First-principles data

- germanium diselenide (GeSe2) (space group Pa-3): DFT (LDA) DOS within ~0.4 eV of EF 0.335 states/eV per atom
- ordered V3Te0.5Se0.5 (space group P3), at 3 GPa: SCAN DOS within ~0.4 eV of EF 0.586 states/eV per atom
- Al8Ni2Nb (space group Immm), +1.5% biaxial strain in the (100) plane: DFT-PBEsol (remark: doubtful: the average over energy may be far from the value at the Fermi level itself, and can even change the other way) DOS within ~0.4 eV of EF 0.320 states/eV per atom
- Ga2Rh4CrAl (space group P4/mmm), at 6 GPa: DFT-PBEsol DOS within ~0.4 eV of EF 0.542 states/eV per atom, largest local spin magnetic moment μ_spin 2.666 Bohr magnetons
- ordered CrTa0.5Nb0.5C2 (space group Imma), Imma order with 46% unlike pairs: HISS DOS within ~0.4 eV of EF 0.146 states/eV per atom, spin polarization ratio near the Fermi energy 15.55 %, largest local spin magnetic moment μ_spin 2.615 Bohr magnetons
- Sn5Zn2Hf4 (space group P2/m): DFT-PBEsol DOS within ~0.4 eV of EF 0.568 states/eV per atom
- CuAsSe4 (space group I4_1md): DFT-PBEsol DOS within ~0.4 eV of EF 0.770 states/eV per atom, energy difference ΔE with respect to the C2/m phase 213.8 meV per atom
- Li2MgNi3H9 (space group P-3m1), -3% biaxial strain in the (0001) plane: DFT-PBEsol DOS within ~0.4 eV of EF 0.130 states/eV per atom, elastic strain energy 7.642 meV per atom, direction-averaged in-plane stress σip (positive for tension) -5.883 GPa